Calculated properties

orthorhombic ScSbO4 (space group Cmmm, #65); HSE06 (remark: doubtful: it includes the strain energy of another functional's geometry); heat of formation -2.46 eV per atom
rhombohedral GeBiTe3 (space group R-3, #148); PET-OMat-S+D3(BJ) (machine-learned potential); heat of formation -0.14 eV per atom
TaPd2P2 (space group P-3m1); SevenNet-0 (machine-learned potential); heat of formation -0.63 eV per atom
Ga5N4As (space group Imm2); LDA (remark: doubtful: it includes the strain energy of another functional's geometry); heat of formation -0.53 eV per atom
tetragonal K2TiWN4 (space group I-4, #82); PBEsol; heat of formation -0.86 eV per atom
rhombohedral TaSi3CGe3 (space group R3m, #160); r2SCAN+SOC; heat of formation 0.21 eV per atom
monoclinic Li6YLuBi4 (space group C2/m, #12); r2SCAN+D3(BJ); heat of formation -0.81 eV per atom
rhombohedral LiIrBiAsO6 (space group R3, #146); r2SCAN+rVV10; heat of formation -1.35 eV per atom